Simulation summary

Within r²SCAN, Nb₃Ru₄Sc [Pmmm, #47] is found to have a reflectivity at 450 nm of 59 %, a reflectivity at 550 nm of 58 %, a reflectivity at 633 nm of 55 % and a reflectivity at 650 nm of 54 %. CaCl₆Zr [C2/m, #12] was studied in r2SCAN+rVV10 shifted to the HSE06 gap, where its photon energy at which the direct absorption coefficient reaches 1 μm⁻¹ equals 4.82 eV, its theoretical absorption onset energy minus bandgap equals 0.23 eV, its photon energy at which the direct absorption coefficient reaches 10 μm⁻¹ equals 5.06 eV, its direct absorption coefficient at 589 nm equals 0.00 per μm and its maximum theoretical PV efficiency for a 0.5-micrometer-thick absorber (direct absorption only) equals 0.0 %. Fe₂O₉RuSr₃ [P3̄m1, #164] was studied in r2SCAN+U, where its volume scaling exponent of the magnetic moment equals 0.24 and its B equals 168 GPa. Ga₈In₆Mg [R3̄, #148] was studied in r²SCAN, where its mean atomic volume equals 21.7 Å^3/atom. Within r²SCAN, yttrium borate (YBO₃) [R3̄c, #167] is found to have a theoretical bandgap of 5.80 eV. GePt₄Sn₃Sr₂ [P4̄m2, #115] was studied in r²SCAN, where its Im ε_inter at ħω = 3 eV equals 5.6 and its Im ε_inter at ħω = 5 eV equals 6.6. BaCa₃Mg₄ [P4/mmm, #123] was studied in r²SCAN, where its 5p orbital population per Ba atom (occupied states) equals 6.0 and its normalized first moment of the occupied Ba 5p projected density of states about EF equals -13.91 eV. Within HSE, BaF₁₂Pd₄ [Im3̄m, #229] is found to have a maximum absolute local magnetic moment on Pd (atomic-sphere integration) of 0.98 μ_B.